Simulation summary

PbSiS4 (I-4) by DFT (PBEsol) => hole effective mass (harmonic mean over directions) 0.617 m_e, VRH shear modulus G 9.36 GPa, aggregate Young's modulus Y (VRH) 23.35 GPa, elastic constant C11 28.06 GPa, elastic constant C12 0.64 GPa
BeCdHgS3 (P3m1) by DFT (r2SCAN) => hole effective mass (harmonic mean over directions) 0.414 m_e
Tl2ThSnS4 (P2/m) by r²SCAN+SOC (remark: doubtful) => hole effective mass (harmonic mean over directions) 0.316 m_e
NaRbZnS2 (P3m1) by hybrid DFT (HSE06) (remark: doubtful) => hole effective mass (harmonic mean over directions) 1.409 m_e
BeCaSnSiP4 (I-4) by GLLB-SC => hole effective mass (harmonic mean over directions) 0.606 m_e
Cs2SeI4 (I4/mmm) by DFT (r2SCAN) (remark: doubtful) => hole effective mass (harmonic mean over directions) 6.007 m_e
Mg4HgO5 (I4/m) by DFT (r2SCAN) (remark: doubtful) => hole effective mass (harmonic mean over directions) 1.832 m_e
MgAgAlTe3 (Cm) by DFT (PBEsol) (remark: doubtful) => hole effective mass (harmonic mean over directions) 0.606 m_e